GGA-PBEsol predicts that CaScSe2 [No. 123] has a volume of 22.0 Å³/atom.
GGA-PBEsol predicts that Pt2AuZn3 [No. 123] (at 3 GPa) (remark: without LO-TO splitting) has a highest zone-center phonon frequency of 221 cm-1.